r²SCAN+D3(BJ) run on BiP₃O₄F₄ (space group P1) finished: computed smallest direct gap = 3.679 eV